Crystal, System, Method, Shortest bond length from Ti to the ligand's phenolic O [Å], Longest bond length from Ti to the ligand's phenolic O [Å], min. bond length (Ti-OH) [Å], Length of the longest titanium–hydroxide bond [Å]
[Ti(C₆H₄O₂)₂(OH)₂]2- in aqueous media, "distorted octahedral, singlet, ligand bound by 4 phenolic O; ligand, in any protonation state: catecholate", B3LYP-D4/C-PCM with no outer waters, 1.986, 2.029, 1.902, 1.927